Computed values

Q: What does hybrid DFT (HSE06) give for the tetragonal ScAsS (100) surface in #129 (7.3 Å film)?
A: The calculated bandgap energy is 1.15 eV.

Q: What does hybrid DFT (HSE06) give for the rhombohedral MgScS2 (11-20) surface in #166 (3.6 Å film)?
A: The calculated bandgap energy is 0.00 eV.